Rb₃KF₄ [Pm3̄m, #221] by HSE06 hybrid DFT => calculated energy gap 7.66 eV